r2SCAN+U shifted to the HSE06 gap gives Li2NiBr4 [Cmmm] a refractive index at 589 nm for light polarized along a of 1.92, a b-axis refractive index at 589 nm of 1.95 and an index of refraction along c at a wavelength of 589 nm of 1.97.

r2SCAN+rVV10 shifted to the HSE06 gap predicts that monoclinic NaBBr3 [P21/c, monoclinic] has a b-axis refractive index at 589 nm of 1.87, an index of refraction at 51° to the a-axis for a wavelength of 589 nm of 1.87 and a refractive index n for 589 nm light polarised at 18° to the c axis of 1.93.

r2SCAN+U shifted to the HSE06 gap gives CoPtTeO$_{6}$ [P4$_{2}$nm, tetragonal] a refractive index perpendicular to the c axis at 589 nm of 2.71 and an index of refraction along c at a wavelength of 589 nm of 2.95.

r2SCAN shifted to the HSE06 gap with spin–orbit coupling predicts that CsK2TaPo4 [I-42m] has a refractive index perpendicular to the c axis at 589 nm of 2.93 and an index of refraction along c at a wavelength of 589 nm of 2.83.

r2SCAN+rVV10 shifted to the HSE06 gap predicts that Tl$_{2}$Tm$_{2}$PaS$_{6}$ [C2/m, monoclinic] has a n(589 nm) nearly ⊥ ab of 2.46, an index of refraction at 8° to the a-axis for a wavelength of 589 nm of 2.73 and a b-axis refractive index at 589 nm of 2.78.

r2SCAN shifted to the HSE06 gap predicts that LaSeS [P2$_{1}$/c, monoclinic] has an index of refraction at 3° to the a-axis for a wavelength of 589 nm of 2.96, a n(589 nm) nearly ⊥ ab of 4.10 and a b-axis refractive index at 589 nm of 4.09.

r2SCAN+rVV10 shifted to the HSE06 gap gives BaSr3P2Br2 [Cm] a refractive index at 589 nm normal to the bc plane of 2.49, a b-axis refractive index at 589 nm of 2.62 and an index of refraction along c at a wavelength of 589 nm of 2.62.

r2SCAN+rVV10 shifted to the HSE06 gap gives K$_{2}$NdP$_{2}$S$_{7}$ [P2$_{1}$/c, monoclinic] a refractive index n for 589 nm light polarised at 36° to the c axis of 2.19, a b-axis refractive index at 589 nm of 2.25 and an index of refraction at 53° to the a-axis for a wavelength of 589 nm of 2.32.

r2SCAN+rVV10 shifted to the HSE06 gap gives LiTlSm2S4 [Cmcm] a refractive index at 589 nm for light polarized along a of 2.66, a b-axis refractive index at 589 nm of 2.65 and an index of refraction along c at a wavelength of 589 nm of 2.59.

r2SCAN shifted to the HSE06 gap predicts that PaNbO$_{5}$ [P222$_{1}$, orthorhombic] has a refractive index at 589 nm for light polarized along a of 2.26, a b-axis refractive index at 589 nm of 2.16 and an index of refraction along c at a wavelength of 589 nm of 2.15.

r2SCAN+rVV10 shifted to the HSE06 gap gives NdTbCl3 [C2/m] a b-axis refractive index at 589 nm of 2.53, an index of refraction at 21° to the a-axis for a wavelength of 589 nm of 1.82 and a refractive index n for 589 nm light polarised at 48° to the c axis of 2.85.

r2SCAN+U shifted to the HSE06 gap predicts that NiRuSbO$_{6}$ [P-31c, trigonal] has a refractive index perpendicular to the c axis at 589 nm of 2.92 and an index of refraction along c at a wavelength of 589 nm of 2.62.